Formula  Space group  Case  Theory  Result
beryllium zirconium boride (BeZrB)  P-6m2  substitutional Ti impurity at the Zr site (Ti_Zr), 1 in 8  PBEsol  density of states within about 0.4 eV of the Fermi energy 0.442 states/eV per atom
In6N5P  P3m1  substitutional Zn impurity at the In site (Zn_In) (site 2 of 6), 1 in 24  PBEsol  density of states within about 0.4 eV of the Fermi energy 0.065 states/eV per atom
Ta2NbWAl12  Pmmm  Ge substituting for Al (site 1 of 6), 1 in 24  LDA  density of states within about 0.4 eV of the Fermi energy 0.242 states/eV per atom
intermetallic CaMg9Fe2  P6/mmm  -  r2SCAN  density of states within about 0.4 eV of the Fermi energy 0.549 states/eV per atom; spin polarisation of the electronic states near the Fermi level -27.15 %; maximum spin magnetic moment on a single atom 2.870 Bohr magnetons
hafnium zirconium nitride (HfZrN2)  P-6m2  substitutional Sc impurity at the Zr site (Sc_Zr), 1 in 9  vdW-DF-C09  density of states within about 0.4 eV of the Fermi energy 0.252 states/eV per atom
Hf4ZrTiN6  C2/m  -  PBEsol  density of states within about 0.4 eV of the Fermi energy 0.335 states/eV per atom; mixing energy relative to Hf2ZrN3 and Hf2TiN3 in the Immm structure 4.033 meV per atom
titanium niobium nitride (Ti7NbN8)  C2/m  -  PBEsol  density of states within about 0.4 eV of the Fermi energy 0.399 states/eV per atom
intermetallic ScAgSn  P31m  -  LDA  density of states within about 0.4 eV of the Fermi energy 0.321 states/eV per atom